DFT results

clean Au(111), ordered monolayer of the alkyne C8H6 (R-C≡CH → RCC* + ½ H2, R = phenyl), coverage 3.43 molecules nm⁻², 1 per surface cell by rev-vdW-DF2 (remark: without the herringbone reconstruction) → mean count of surface attachment bonds 3 per molecule, average C–Au bond length (molecule–surface) 2.21 Å
clean NiAl(110) surface, ordered monolayer of the thiol C6H6S (R-SH → RS* + ½ H2, R = phenyl), coverage 3.46 molecules nm⁻², 2 per surface cell by rev-vdW-DF2 → mean count of surface attachment bonds 3 per molecule, average S–Ni bond length (molecule–surface) 2.27 Å, average S–Al bond length (molecule–surface) 2.59 Å
clean RuAl(110) surface, ordered monolayer of the thiol C12H10S (R-SH → RS* + ½ H2, R = biphenyl-4-yl), coverage 3.99 molecules nm⁻², 2 per surface cell by rev-vdW-DF2 (remark: r2SCAN+rVV10's magnetism here may be an artefact) → mean count of surface attachment bonds 2.5 per molecule, average S–Ru bond length (molecule–surface) 2.31 Å, bond distance between the adsorbate S and the surface Al 2.70 Å
H–Ge(111) (one H on each surface Ge), ordered monolayer of the alkene C8H8 (Ge-H* + R-CH=CH2 → Ge-CH2CH2R*, R = phenyl), coverage 3.61 molecules nm⁻², 2 per surface cell by rev-vdW-DF2 → mean count of surface attachment bonds 1 per molecule, average C–Ge bond length (molecule–surface) 2.00 Å
bare rutile TiO$_2$(110), ordered monolayer of the phosphonic acid C2H7O3P (R-PO(OH)2 → RPO3H* + H*, R = ethyl, H* on a surface anion), coverage 2.61 molecules nm⁻², 1 per surface cell by rev-vdW-DF2 (remark: sensitive to the slab's thickness) → mean count of surface attachment bonds 2 per molecule, average O–Ti bond length (molecule–surface) 2.04 Å
4H-SiC(0001), with one OH on each top Si atom, ordered monolayer of the aminosilane C10H17NSi (O-H* + R-SiMe2(NMe2) → O-SiMe2R* + HNMe2, R = phenyl), 2.04 molecules per nm², 1 per cell by rev-vdW-DF2 (remark: on the hexagonally stacked one of this polytype's two terraces; the reference surface relaxed to a lower form) → mean count of surface attachment bonds 1 per molecule, bond distance between the adsorbate Si and the surface O 1.67 Å
clean α-Al$_2$O$_3$(1$\bar{1}$02) surface, ordered monolayer of the amine C6H7N (R-NH2 → RNH2*, R = phenyl), coverage 4.11 molecules nm⁻², 2 per surface cell by rev-vdW-DF2 → mean count of surface attachment bonds 1 per molecule, average N–Al bond length (molecule–surface) 2.04 Å
bare θ-TaN(0001), ending in Ta, ordered monolayer of the phosphonic acid C6H7O3P (R-PO(OH)2 → RPO3H* + ½ H2, R = phenyl), 3.36 molecules per nm², 1 per cell by rev-vdW-DF2 (remark: a packing that reacted further is lower, so the layer may not last) → mean count of surface attachment bonds 3 per molecule, average O–Ta bond length (molecule–surface) 2.23 Å